DFT results

When Na2MnCl4 (Pbam, No. 55) (ε_[001] = +3%, uniaxial) is calculated with HSE06 hybrid DFT, the theoretical Eg is 4.97 eV.